Simulation summary

CdPb3Cu2O6 (space group P4mm) by rev-vdW-DF2 → crystallographic density D_x 8.389 g/cm^3, average distance from each atom to its closest neighbor 2.149 angstrom, unit-cell parameter a 3.942 angstrom, c 12.19 angstrom, average nearest-neighbor distance at the 4-coordinate Pb site 2.347 angstrom